Calculated properties

C<sub>2</sub>LaLiN<sub>4</sub> (space group #140) | r2SCAN | E<sub>f</sub> -0.9 eV/atom
ordered CoI<sub>1.5</sub>Cl<sub>0.5</sub> (space group #5) | r2SCAN+rVV10 | E<sub>f</sub> -0.4 eV/atom
9R Li (space group R-3m) | r2SCAN | E<sub>f</sub> 0.0 eV/atom
F<sub>7</sub>K<sub>2</sub>W (space group #20) | r2SCAN+U | E<sub>f</sub> -3.0 eV/atom
La<sub>3</sub>O<sub>2</sub>S<sub>2</sub> (space group #166) | PBE | E<sub>f</sub> -2.8 eV/atom
Ba3BiMnF5 (space group R-3m) | r2SCAN | E<sub>f</sub> -3.2 eV/atom
CrCs<sub>3</sub>FO<sub>4</sub> (space group #140) | PBE | E<sub>f</sub> -2.2 eV/atom
Na<sub>3</sub>O<sub>3</sub>Sc (space group #12) | r2SCAN | E<sub>f</sub> -2.2 eV/atom
Al<sub>2</sub>Be<sub>6</sub>C<sub>6</sub>W (space group #148) | r2SCAN | E<sub>f</sub> -0.1 eV/atom
skutterudite CoAs3 (space group Im-3) | PBE | E<sub>f</sub> -0.3 eV/atom
FrO<sub>7</sub>V<sub>2</sub>Y (space group #160) | r2SCAN | E<sub>f</sub> -2.9 eV/atom
GaGeLi (space group #186) | r2SCAN+rVV10 | E<sub>f</sub> -0.3 eV/atom
O<sub>3</sub>RhSc (space group #161) | vdW-DF-cx | E<sub>f</sub> -2.2 eV/atom
Ag<sub>2</sub>PS<sub>4</sub>Tl (space group #121) | r2SCAN+rVV10 | E<sub>f</sub> -0.3 eV/atom
lithium orthogermanate (Li<sub>4</sub>GeO<sub>4</sub>) (space group #63) | r2SCAN+rVV10 | E<sub>f</sub> -2.2 eV/atom
C<sub>3</sub>H<sub>3</sub>S<sub>2</sub>Br (space group #63) | r2SCAN+D4 | E<sub>f</sub> 0.0 eV/atom